Computed values

formula; symmetry; system; method; atomic volume [Å³ per atom]
ordered Ge₀.₇₅Sn₀.₂₅; P3̄m1; +1.6% (0001) biaxial strain; DFT-PBEsol; 26
Hf4N3; I4/mmm; +0.5% biaxial strain in the (001) plane; DFT-r2SCAN; 13
CdPbSSe; R3m; under an applied pressure of 4 GPa; PET-OMat-S (machine-learned potential); 24
NbPBr; P-6m2; +1.5% biaxial strain in the (0001) plane; PBE+D3(BJ); 20
MoSeTe; R3m; -; PBE+D3(BJ); 22
VHf₃Si₈; C222; -; DFT-PBE; 15
ordered CuSn₀.₅Ge₀.₅O₃; R3; -; SevenNet-l3i5 (machine-learned potential); 11
NbTaSe₅; I4mm; -; DFT-PBEsol; 39